r2SCAN+rVV10 run on Pd(100) [Fm-3m]/SrO(100) [Fm-3m] interface finished: minimum interfacial distance = 2.32 Å, interface dipole (ID) = 2.71 eV